Calculated properties

barium yttrium niobate in Fm-3m, (001) plane strained biaxially by -0.75% | PBE (remark: doubtful) | hole mass (harmonic mean over directions): 1.390 m_e
LaScTa2O8 (lanthanum scandium tantalum oxide) in Cm | PBE | hole mass (harmonic mean over directions): 4.133 m_e
ordered Cd0.5Zn0.5S0.5Se0.5 in P3m1, (0001) plane strained biaxially by +0.75% | PBEsol+D3(BJ) | hole mass (harmonic mean over directions): 0.289 m_e
Sn6SiO8 in P6_3mc, (0001) plane strained biaxially by -1.6% | PBEsol (remark: doubtful) | hole mass (harmonic mean over directions): 1.141 m_e